Simulation summary

| Compound | Symmetry | Functional | Magnetization M [μB/atom] |
|---|---|---|---|
| InNpI4 | C2/c | r²SCAN+rVV10 | 0.67 |
| tetragonal VFeRhIr | I-4m2, No. 119 | r²SCAN | 0.00 |
| Sr2Ni | C2/m | r²SCAN+rVV10 | 0.00 |
| Fe2Mo3O12 | Pbcn | r²SCAN+U | 0.00 |
| orthorhombic Sr2RuO5 | Pnma, No. 62 | r²SCAN | 0.00 |
| triclinic RbPaCl14 | P1, No. 1 | r²SCAN+rVV10 | 0.12 |
| Ca2MnPt3Ga4 | P-4m2 | r²SCAN | 0.00 |
| ZrCrSi | P4/nmm | r²SCAN | 0.00 |
| monoclinic CuNiFe4O8 | C2/m, No. 12 | r²SCAN+U | 0.21 |
| orthorhombic TlSr2YCu2O7 | Pmm2, No. 25 | r²SCAN | 0.00 |
| triclinic CuI3 | P-1, No. 2 | r²SCAN+rVV10 | 0.00 |
| Sr2PaH8 | Immm | r²SCAN | 0.09 |